Simulation summary

With DFT (PBEsol), we obtain for Ga$_3$Al$_2$N$_3$SbAs (Cm, No. 8) (remark: doubtful: the cell and its end members may not have kept one structure) a mixing energy relative to Ga$_3$Al$_2$N$_3$As$_2$ and Ga$_3$Al$_2$N$_3$Sb$_2$ in the Cm structure of 58.86 meV per atom.